DFT results

Task: estimate the r2SCAN+rVV10 result for a Cl atom (in Cl2Hf; bonded to Hf) of the adsorbed product of the step O-H* + O-HfCl3* → (O)2HfCl2* + HCl (earlier: HfCl4 binds at O-H and loses Cl as HCl) on hydroxylated monoclinic HfO2 (-111) facet with 2.3 terminal OH and 2.3 μ-OH groups per nm² (at a coverage of 0.76/nm²) (remark: the product may have lower forms).
Answer: Cl-Hf bond distance 2.35 Å and vertical position with respect to the top non-H surface atom prior to adsorption 2.4 Å